{"compound": "Hf4C2AsS", "space_group": "P-6m2", "system": "(11-20) surface, 5.0 Å film", "method": "optB88-vdW", "remark": "doubtful: it includes the strain energy of another functional's geometry", "surface energy [J/m2]": 2.52}
{"compound": "orthorhombic ordered Mg0.5Zn0.5Te", "space_group": "Pnma, No. 62", "system": "(001) face, 11.5 Å slab", "method": "PBEsol", "surface energy [J/m2]": 0.32}
{"compound": "rhombohedral ordered GaP0.5As0.5", "space_group": "R-3m, No. 166", "system": "(11-20) face, 9.8 Å slab", "method": "MS-B86bl", "remark": "doubtful: it includes the strain energy of another functional's geometry", "surface energy [J/m2]": 0.66}
{"compound": "trigonal Al2BP2As", "space_group": "P3m1, No. 156", "system": "(11-20) face, 5.5 Å slab", "method": "TPSS", "remark": "doubtful: it includes the strain energy of another functional's geometry", "surface energy [J/m2]": 0.87}
{"compound": "SrCa2Zn2Ga2", "space_group": "R-3m", "system": "(11-20) surface, 6.7 Å film", "method": "r²SCAN", "surface energy [J/m2]": 0.90}
{"compound": "Mg4Au3Ga", "space_group": "P4/mmm", "system": "(110) surface, 11.6 Å film", "method": "r²SCAN", "surface energy [J/m2]": 0.83}
{"compound": "LaAg2Si2", "space_group": "I4/mmm", "system": "(100) surface, 8.5 Å film", "method": "r²SCAN", "surface energy [J/m2]": 1.39}
{"compound": "cubic Li2CdSb", "space_group": "Fm-3m, No. 225", "system": "(110) face, 4.7 Å slab", "method": "LDA", "surface energy [J/m2]": 0.67}
{"compound": "Ti3InS6", "space_group": "R-3", "system": "(11-20) surface, 11.6 Å film", "method": "PBEsol", "surface energy [J/m2]": 0.47}
{"compound": "hexagonal SrPtZn", "space_group": "P-6m2, No. 187", "system": "(11-20) face, 6.5 Å slab", "method": "HSE12s+SOC", "remark": "doubtful: it includes the strain energy of another functional's geometry", "surface energy [J/m2]": 0.86}
{"compound": "Au5Ag", "space_group": "P-62m", "system": "(10-10) surface, 8.6 Å film", "method": "r²SCAN", "surface energy [J/m2]": 1.08}
{"compound": "LiBaBi", "space_group": "P4/nmm", "system": "(100) surface, 10.0 Å film", "method": "r²SCAN", "remark": "doubtful: it includes the strain energy of another functional's geometry", "surface energy [J/m2]": 0.64}
{"compound": "tetragonal WMo8", "space_group": "I4/mmm, No. 139", "system": "(101) face, 8.9 Å slab", "method": "r2SCAN+SOC", "remark": "doubtful: it includes the strain energy of another functional's geometry", "surface energy [J/m2]": 3.48}
{"compound": "CaHf2Ir2", "space_group": "I4/mmm", "system": "(100) surface, 8.8 Å film", "method": "HSE06", "remark": "doubtful: it includes the strain energy of another functional's geometry", "surface energy [J/m2]": 1.63}
{"compound": "WAlO4", "space_group": "Cmmm", "system": "(100) surface, 6.3 Å film", "method": "PET-OMat-S (machine-learned potential)", "surface energy [J/m2]": 1.70}
{"compound": "BaSr2Au6", "space_group": "P6/mmm", "system": "(10-10) surface, 21.4 Å film", "method": "PET-OMat-S (machine-learned potential)", "surface energy [J/m2]": 0.58}
{"compound": "tetragonal Rb2NaHgF6", "space_group": "I4/m, No. 87", "system": "(100) face, 9.2 Å slab", "method": "HSE06", "remark": "doubtful: it includes the strain energy of another functional's geometry", "surface energy [J/m2]": 0.29}
{"compound": "rhombohedral ScIn3GaN5", "space_group": "R3m, No. 160", "system": "(11-20) face, 3.4 Å slab", "method": "HISS", "remark": "doubtful: it includes the strain energy of another functional's geometry", "surface energy [J/m2]": 1.29}
{"compound": "tetragonal CaZn2Si2", "space_group": "I4/mmm, No. 139", "system": "(100) face, 8.3 Å slab", "method": "PBEsol", "surface energy [J/m2]": 0.96}
{"compound": "tetragonal InAl5", "space_group": "P4/mmm, No. 123", "system": "(110) face, 6.3 Å slab", "method": "LDA", "remark": "doubtful: it includes the strain energy of another functional's geometry", "surface energy [J/m2]": 0.89}
{"compound": "Rb2ReCl6", "space_group": "Fm-3m", "system": "(111) surface, 23.0 Å film", "method": "HSE06", "remark": "not the ground state", "surface energy [J/m2]": 0.06}
{"compound": "tetragonal Cu3Sn", "space_group": "I4/mmm, No. 139", "system": "(100) face, 9.6 Å slab", "method": "PBEsol", "surface energy [J/m2]": 1.22}
{"compound": "orthorhombic Pb2CdS3", "space_group": "Imm2, No. 44", "system": "(100) face, 4.2 Å slab", "method": "SCAN+rVV10", "remark": "doubtful: it includes the strain energy of another functional's geometry", "surface energy [J/m2]": 0.35}
{"compound": "tetragonal VPd5Au2", "space_group": "I4/mmm, No. 139", "system": "(100) face, 3.9 Å slab", "method": "r²SCAN", "remark": "doubtful: it includes the strain energy of another functional's geometry", "surface energy [J/m2]": 1.52}
{"compound": "tetragonal ordered PdGe0.5Si0.5", "space_group": "P4mm, No. 99", "system": "(110) face, 19.3 Å slab", "method": "r2SCAN+rVV10", "remark": "doubtful: it includes the strain energy of another functional's geometry", "surface energy [J/m2]": 0.98}
{"compound": "orthorhombic silver thioaluminate", "space_group": "Pna21, No. 33", "system": "(010) face, 7.9 Å slab", "method": "mBEEF", "remark": "doubtful: it includes the strain energy of another functional's geometry", "surface energy [J/m2]": 0.46}
{"compound": "monoclinic Ca2Ir2GaAl", "space_group": "C2/c, No. 15", "system": "(001) face, 4.2 Å slab", "method": "PBEsol", "surface energy [J/m2]": 1.16}
{"compound": "trigonal Pd2Te3", "space_group": "P-3m1, No. 164", "system": "(10-10) face, 7.1 Å slab", "method": "MACE-MPA-0 (machine-learned potential)", "surface energy [J/m2]": 0.28}
{"compound": "orthorhombic calcium zirconium trioxide", "space_group": "Pnma, No. 62", "system": "(001) face, 11.1 Å slab", "method": "PBEsol", "surface energy [J/m2]": 1.22}
{"compound": "orthorhombic strontium diiodide", "space_group": "Pbca, No. 61", "system": "(010) face, 15.2 Å slab", "method": "HSE06", "surface energy [J/m2]": 0.17}
{"compound": "rhombohedral PtPdNi2", "space_group": "R-3m, No. 166", "system": "(11-20) face, 5.3 Å slab", "method": "PBEsol", "surface energy [J/m2]": 2.20}
{"compound": "Sn2Ge3C", "space_group": "P3m1", "system": "(11-20) surface, 3.9 Å film", "method": "optB88-vdW", "remark": "doubtful: it includes the strain energy of another functional's geometry", "surface energy [J/m2]": 0.68}